DFT results

formula  symmetry  theory  shear modulus [GPa]  Young's modulus [GPa]
HfMn4P2  P42/mnm  r²SCAN  86  211